Task: estimate the ωB97M-V//ωB97X-D3(BJ) result for the gas-phase reaction MoH2Cp2 + Si(OH)4 → MoH2(OSi(OH)3)Cp + CpH (second reactant: a molecular model of a silanol, in a model with no Si-H; surface modeled: silica) (remark: not checked against measurements; part of the path wasn't followed, so the barrier may be higher).
Answer: singlet TS enthalpy relative to isolated reactants (T = 298 K) 158.8 kJ mol⁻¹

Task: estimate the PBE0-D3(BJ)//ωB97X-D3(BJ) result for the gas-phase oxidative addition Co(CO)2(NO) + CH4 → CoH(CH3)(CO)2(NO) (remark: the same calculation in ωB97M-V missed its lab check on activation energies; spin-contaminated).
Answer: singlet TS enthalpy relative to isolated reactants (T = 298 K) 122.7 kJ mol⁻¹

Q: What does ωB97M-V//ωB97X-D3(BJ) give for the bimolecular gas-phase exchange PtCl₂(CO)₂ + SiH₂Cl₂ → PtHCl(CO)₂ + SiHCl₃ (remark: not checked against measurements)?
A: The singlet TS enthalpy relative to isolated reactants (T = 298 K) is 103.5 kJ mol⁻¹.

Q: What does r²SCAN-D4//ωB97X-D3(BJ) give for the gas-phase ligand exchange Pt(CH3)3Cp + SiH2Cl2 → Pt(CH3)2CpCl + SiH2ClCH3 (remark: not checked against measurements; part of the path wasn't followed, so the barrier may be higher)?
A: The singlet TS enthalpy relative to isolated reactants (T = 298 K) is 162.6 kJ mol⁻¹.

Q: What does r²SCAN-D4//ωB97X-D3(BJ) give for the gas-phase protolysis IrCp(CO)2 + HI → IrI(CO)2 + CpH (remark: the same calculation in ωB97M-V missed its lab check on activation energies)?
A: The singlet TS enthalpy relative to isolated reactants (T = 298 K) is 86.6 kJ mol⁻¹.

Q: What does ωB97M(2)//PBE0-D3(BJ) give for the gas-phase reaction SiMe3(NEt2) + NH3 → SiMe2(NH2)(NEt2) + CH4 (remark: not checked against measurements; the barrier from the reactants' complex may be much higher)?
A: The ΔH‡ (298 K), one step, relative to separated reactants is 218.3 kJ mol⁻¹.

Task: estimate the CCSD(T)//PBE0-D3(BJ) result for the gas-phase reaction Cu(OEt) → CuH + MeCHO (remark: not checked against measurements).
Answer: enthalpy of activation at 298 K (one step) 91.8 kJ mol⁻¹

Task: estimate the r²SCAN-D4//ωB97X-D3(BJ) result for the gas-phase protolysis RuCp2 + HCl → RuCpCl + CpH (remark: the same calculation in ωB97M-V missed its lab check on activation energies; the saddle lies below the separated products).
Answer: singlet TS enthalpy relative to isolated reactants (T = 298 K) 128.7 kJ mol⁻¹

Task: estimate the ωB97M(2)//PBE0-D3(BJ) result for the gas-phase reaction cod → cyclo[CH2CHCHCH2CHCHCHCH] + H2 (cod: 1,5-cyclooctadiene) (remark: the same calculation in ωB97M-V missed its lab check on main-group barriers).
Answer: activation enthalpy at 298 K (one step) 284.8 kJ mol⁻¹

Task: estimate the PBE0-D3(BJ) result for the gas-phase reaction Al(N(CH3)2)(C2H5)2 → AlH(C2H5)2 + CH3NCH2 (remark: the same calculation in ωB97M-V missed its lab check on main-group barriers; the saddle lies below the separated products).
Answer: activation enthalpy at 298 K (one step) 153.6 kJ mol⁻¹ and one-step entropy of activation (298 K, 1 bar) -11 J/(mol K)

Q: What does PBE0-D3(BJ)//ωB97X-D3(BJ) give for the addition reaction VOCl₃ + SiH₄ → VH(SiH₃O)Cl₃ in the gas phase (remark: not checked against measurements)?
A: The singlet TS enthalpy relative to isolated reactants (T = 298 K) is 95.4 kJ mol⁻¹.

Task: estimate the ωB97M(2)//PBE0-D3(BJ) result for the gas-phase reaction AlI3 + HF → AlFI2 + HI (remark: not checked against measurements; the reactants first form a complex; the barrier from the reactants' complex may be much higher).
Answer: ΔH‡ (298 K), one step, relative to separated reactants -22.8 kJ mol⁻¹